Simulation summary

Rb$_2$(HF)(BF$_4$)F in Cm by hybrid DFT (HSE06) -> calculated direct gap E$_g$^dir 8.95 eV, calculated E$_{gap}$ with SO coupling 8.94 eV
La3AuGeSe7 in P63 by r2SCAN+rVV10 -> calculated direct gap E$_g$^dir 1.59 eV, calculated E$_{gap}$ with SO coupling 1.51 eV
Bi$_4$Cu$_4$S$_9$ in Pnma by hybrid DFT (HSE06) -> calculated direct gap E$_g$^dir 1.55 eV, calculated E$_{gap}$ with SO coupling 0.98 eV, calculated direct gap E$_g$,dir with spin-orbit coupling included 0.98 eV
RbMnScF$_6$ in P312 by r2SCAN+U -> calculated direct gap E$_g$^dir 4.49 eV